Calculations on aluminum at the carbon position in SiCO4 [C222_1] (1/4 substitution) with DFT-PBEsol yield an a of 6.572 Å, a unit cell dimension b of 6.513 Å, a c-axis length of 6.404 Å, an average distance from the dopant site to its 4 nearest neighbors of 1.735 Å and a ΔV_atom/V_atom of 12.42 %. Calculations on gallium at the silicon position (site 7 of 7) in GeSi7 [Pm] (1/28 substitution) with DFT-PBE yield an a of 6.434 Å, a unit cell dimension b of 3.857 Å, a c-axis length of 6.729 Å, an average distance from the dopant site to its 4 nearest neighbors of 2.426 Å and a ΔV_atom/V_atom of 0.396 %. Calculations on iron at the manganese position in MnPtNi6 [Fm-3m] (1/4 substitution) with DFT-PBEsol yield an a of 7.121 Å, an average distance from the dopant site to its 12 nearest neighbors of 2.497 Å and a ΔV_atom/V_atom of -0.199 %. With DFT-PBE, we obtain for TiGeO4 [Cmmm] an a of 6.478 Å, a unit cell dimension b of 6.505 Å, a c-axis length of 2.920 Å, a density ρ of 4.980 g/cc, a ⟨dNN⟩ of 1.930 Å and a shortest interatomic contact of 1.915 Å.